{"formula": "amorphous indium gallium zinc oxide with an atomic ratio of In:Ga:Zn = 2:1:3", "case": "O atom (bonded to 1 Ga and 2 Zn; 3.47 Å from the defect) at interstitial H (charge -1; as H on metal; nearest metals In at 1.9 Å, In at 2.0 Å, In at 3.0 Å, Zn at 3.5 Å and Zn at 3.6 Å)", "xc": "r2SCAN", "remark": "such values missed their lab check; a learned potential made the glass; usually not the lowest form at this charge; includes a lasting rearrangement of the glass", "quadrupole coupling C_Q of ¹⁷O [MHz]": 4.35, "field-gradient asymmetry η": 0.32}